Computed values

formula  space group  theory  result
Sc2RhIr  P4/mmm, no. 123  r2SCAN meta-GGA  volume 16.6 Å³/atom
Cs2CaMgAs2  P-4m2  r²SCAN+rVV10  mean Bader basin volume (Cs) 39.7 Å³; mean Bader basin volume (Ca) 14.6 Å³; mean Bader basin volume (Mg) 8.5 Å³; mean Bader basin volume (As) 48.1 Å³
CoAuGe2  R-3m, no. 166  r2SCAN meta-GGA  log moment slope with log volume 1.59; hydrostatic bulk modulus 108 GPa
C28H22N4O2  P-1, no. 2  r²SCAN+rVV10 shifted to the HSE06 gap  onset of direct absorption at 1 per μm 3.50 eV; computed onset above band gap 0.02 eV; onset of direct absorption at 10 per μm 3.50 eV; direct absorption at 589 nm 0.00 per μm; efficiency of an ideal solar cell 0.5 μm thick by direct absorption 1.1 %